Compound & System & Method & Remark & Thermodynamic threshold (T = 0 K) [eV] \\
\hline
the gas-phase dissociative electron attachment e⁻ + PClBr2 → PBr2 + Cl⁻ & - & PBE0-D3(BJ)//ωB97X-D3(BJ) & not checked against measurements & -0.34 \\
the gas-phase dissociative electron attachment e⁻ + LaOBr → LaO + Br⁻ & - & PBE0-D3(BJ)//ωB97X-D3(BJ) & not checked against measurements & 1.04 \\
gas-phase dissociative electron attachment e⁻ + CNMe → CN + CH3⁻ & parent molecule: methyl isocyanide & B2GP-PLYP-D3(BJ)//ωB97X-D3(BJ) & not checked against measurements & 4.36 \\
gas-phase ion-pair formation e⁻ + SiH(NHtBu)2 → SiH(NHtBu)⁻ + NHtBu⁺ (rearranged) + e⁻ & - & r²SCAN-D4//ωB97X-D3(BJ) & not checked against measurements & 7.37 \\
the gas-phase dissociative ionization e⁻ + TiCl3(NMe2) → TiCl2(NMe2) + Cl⁺ + 2 e⁻ & - & r²SCAN-D4//ωB97X-D3(BJ) & not checked against measurements & 17.41 \\
reaction CHF$_{2}$CH$_{2}$(g) + e⁻ → CHF$_{2}$CH(g) + H⁻(g) & parent molecule: 2,2-difluoroethyl radical & PBE0-D3(BJ)//ωB97X-D3(BJ) & not checked against measurements & 4.04 \\
gas-phase dissociative ionization e⁻ + nPrCOOH → CH3CH2CH2CO⁺ + OH + 2 e⁻ & parent molecule: butyric acid & PBE0-D3(BJ)//ωB97X-D3(BJ) & - & 11.30 \\
dissociative electron attachment to gas-phase SeOF$_{2}$ yielding SeF$_{2}$⁻ + O & - & PBE0-D3(BJ)//ωB97X-D3(BJ) & not checked against measurements & 2.31 \\
gas-phase dissociative attachment (e + PCl$_{2}$(NCO) → NCO⁻ + PCl$_{2}$) & - & r²SCAN-D4//ωB97X-D3(BJ) & not checked against measurements & 0.06 \\
gas-phase ion-pair formation e⁻ + MgEt(NH2) → MgEt⁺ + NH2⁻ + e⁻ & - & PBE0-D3(BJ)//ωB97X-D3(BJ) & not checked against measurements & 9.31 \\
the gas-phase dissociative ionization e⁻ + ZnBr2 → ZnBr⁺ + Br + 2 e⁻ & - & r²SCAN-D4//ωB97X-D3(BJ) & not checked against measurements & 12.71 \\
gas-phase dissociative electron attachment e⁻ + GeCl3(dmp) → GeCl2(dmp) + Cl⁻ & dmp: 3-dimethylaminopropyl & B2GP-PLYP-D3(BJ)//ωB97X-D3(BJ) & not checked against measurements & 0.22 \\
gas-phase dissociative electron attachment e⁻ + ZrCpH3 → ZrH3⁻ + Cp & - & r²SCAN-D4//ωB97X-D3(BJ) & not checked against measurements; a ground state's spin is unsure & 3.68 \\
gas-phase dissociative ionization e⁻ + TaCl5(NHMe2) → TaCl4(NHMe2)⁺ + Cl + 2 e⁻ & - & r²SCAN-D4//ωB97X-D3(BJ) & not checked against measurements & 10.25 \\
dissociative electron attachment to gas-phase HOF yielding OH⁻ + F & - & r²SCAN-D4//ωB97X-D3(BJ) & not checked against measurements & 0.38 \\
AsI + H⁺ + 2e⁻ channel in the electron ionization of gas-phase AsHI & - & ωB97M-V//ωB97X-D3(BJ) & not checked against measurements & 16.21 \\
gas-phase dissociative ionization e⁻ + TaO(OMe) → Ta(OMe) + O⁺ + 2 e⁻ & - & B2GP-PLYP-D3(BJ)//ωB97X-D3(BJ) & not checked against measurements; spin-contaminated & 21.96 \\
gas-phase dissociative ionization e⁻ + MoO2(NEtMe) → MoO(NEtMe)⁺ + O + 2 e⁻ & - & ωB97M-V//ωB97X-D3(BJ) & not checked against measurements & 13.53 \\
formation of the InH$_{2}$⁺/F⁻ ion pair in electron collisions with free InH$_{2}$F molecules & - & r²SCAN-D4//ωB97X-D3(BJ) & not checked against measurements & 8.56 \\
gas-phase dissociative electron attachment e⁻ + ZnEt2(AsH3) → ZnEt(AsH3)⁻ (as loosely held pieces) + C2H5 & - & r²SCAN-D4//ωB97X-D3(BJ) & not checked against measurements & 1.81 \\
gas-phase ion-pair formation e⁻ + Hf(OMe)4(PH3) → Hf(OMe)3(PH3)⁺ + OCH3⁻ + e⁻ & - & PBE0-D3(BJ)//ωB97X-D3(BJ) & not checked against measurements & 7.90 \\
gas-phase dissociative electron attachment e⁻ + Ru(Me-amd) → Ru⁻ + Me-amd & Me-amd: N,N'-dimethylacetamidinato & B2GP-PLYP-D3(BJ)//ωB97X-D3(BJ) & not checked against measurements; a ground state's spin is unsure; an atom's spin-orbit lowering may be too small & 2.11 \\
reaction IrF$_{2}$(g) + e⁻ → IrF(g) + F⁻(g) & - & r²SCAN-D4//ωB97X-D3(BJ) & not checked against measurements & 1.48 \\
H-atom loss on electron ionization of gaseous WH$_{2}$ (products: WH⁺ + H + 2 e⁻) & - & r²SCAN-D4//ωB97X-D3(BJ) & not checked against measurements & 11.04 \\